Tricarbonyl(2,3-dimethylbutadiene)ruthenium adsorbed on a full inhibitor layer of butanethiol (bound by BuSH → C4H9S* + ½ H2; 6.1 per nm²) on bare Cu(111) (1.48 nm² cell) was studied in optB88-vdW//r²SCAN+rVV10 (remark: not checked against measurements), where its molecular adsorption energy (negative if bound) equals -0.58 eV.

Within HSE06-D3(BJ)//r²SCAN+rVV10, H2 adsorbed on a full inhibitor layer of pivalic acid (bound by tBuCOOH + OH* → C5H9O2* + H2O; 0.7 per nm²) on SiOCH, modeled as methylated amorphous SiO₂ with 2.8 Si-CH₃ and 1.4 OH per nm² (lateral cell area: 1.45 nm²) (remark: r2SCAN+rVV10 missed its lab check on layers' densities and losses; one patch of a glass that a learned potential made; the slab may have a lower form) is found to have a molecular adsorption energy (negative if bound) of -0.11 eV.

Within rev-vdW-DF2//r²SCAN+rVV10, (dimethylamino)trimethylsilane adsorbed on bare tetragonal W2N(001), of the β-Mo2N type (lateral cell area: 1.46 nm²) (remark: not checked against measurements; its electronic state is in doubt; the slab has a lower form) is found to have a molecular adsorption energy (negative if bound) of -1.43 eV.

MoCl5 adsorbed on a full inhibitor layer of acetic acid (bound by AcOH + OH* → C2H3O2* + H2O; 5.4 per nm²) on amorphous Al₂O₃ surface bearing 7.2 OH groups per nm² (lateral cell area: 1.11 nm²) was studied in rev-vdW-DF2//r²SCAN+rVV10 (remark: not checked against measurements; one patch of a glass that a learned potential made; the reference layer relaxed to a lower form; the slab has a lower form), where its molecular adsorption energy (negative if bound) equals -0.94 eV.

Within rev-vdW-DF2//r²SCAN+rVV10, trimethoxy(phenyl)silane adsorbed on clean (110) facet of Mo (lateral cell area: 1.12 nm²) (remark: this method missed its lab check on desorption; crowded by its periodic images) is found to have a molecular adsorption energy (negative if bound) of -3.99 eV.

AlCl3 adsorbed on clean (0001) facet of Ru (lateral cell area: 1.01 nm²) was studied in rev-vdW-DF2//r²SCAN+rVV10 (remark: this method missed its lab check on desorption), where its molecular adsorption energy (negative if bound) equals -2.29 eV.

Trimethylaluminium adsorbed on TiN(111) with θ(O) = 1 at the next N sites and θ(H) = 1/3 on top of the O (lateral cell area: 0.93 nm²) was studied in r²SCAN+rVV10 (remark: not checked against measurements), where its molecular adsorption energy (negative if bound) equals -1.70 eV.

Within r²SCAN+rVV10, dicarbonyl(methylcyclopentadienyl)(nitrosyl)molybdenum adsorbed on a full inhibitor layer of (dimethylamino)trimethylsilane (bound by SiMe3(NMe2) → SiC5H14N* + ½ H2; 2.0 per nm²) on clean (110) facet of W (lateral cell area: 1.48 nm²) (remark: not checked against measurements) is found to have a molecular adsorption energy (negative if bound) of -0.58 eV.